Simulation summary

triclinic RuP3O9 (space group No. 2) (at 600 K) was studied in r2SCAN meta-GGA, where its 50% quantile of the κL-weighted phonon frequency distribution for a 100 nm grain size equals 74 cm^-1 and its 90% quantile of the κL-weighted phonon frequency distribution for a 100 nm grain size equals 334 cm^-1. Within r2SCAN meta-GGA, monoclinic KCr3S5 (space group No. 12) (at 600 K) is found to have a median vg of heat-carrying phonons along the κ_max direction of 2.2 km/s and a median heat-carrier lifetime in the most thermally conductive direction of 2.9 ps. Within r2SCAN meta-GGA, rhombohedral KPt2S3 (space group No. 166) (at 600 K) is found to have a 3rd-order/2nd-order force ratio in percent for thermal displacements with classical statistics of 23, a 100 × τ_4ph⁻¹/τ_total⁻¹ for heat-carrying modes of 19 and a percentage contribution of tunneling to thermal conductivity of 10. Within HSE06 + SOC, electron carriers in orthorhombic Na2AgAs (space group No. 63) is found to have a thermopower at 300 K for a doping level of 1e+18 cm⁻³ of -434 μV/K, a thermopower at 300 K for a doping level of 1e+19 cm⁻³ of -240 μV/K, a thermopower at 300 K for a doping level of 1e+20 cm⁻³ of -90 μV/K and a thermopower at 300 K for a doping level of 1e+21 cm⁻³ of -30 μV/K. Electron carriers in monoclinic Mg2CdSe3 (space group No. 9) was studied in r²SCAN + SOC, where its thermopower at 900 K for a doping level of 1e+18 cm⁻³ equals -432 μV/K, its thermopower at 900 K for a doping level of 1e+19 cm⁻³ equals -240 μV/K and its thermopower at 900 K for a doping level of 1e+20 cm⁻³ equals -88 μV/K. K4BaU3O12 (space group Im-3m) was studied in r²SCAN + SOC, where its intrinsic S at T = 900 K (DOS scattering model) equals 949 μV/K. gamma-AgI was studied in r²SCAN and r²SCAN+rVV10 (remark: signs depend on the cell's orientation), where its r41^ion equals -3.21 pm/V. monoclinic GaAlS3 (space group No. 9) (at 600 K) was studied in r2SCAN meta-GGA, where its 50% quantile of the κL-weighted phonon frequency distribution for a 100 nm grain size equals 59 cm^-1 and its 90% quantile of the κL-weighted phonon frequency distribution for a 100 nm grain size equals 132 cm^-1.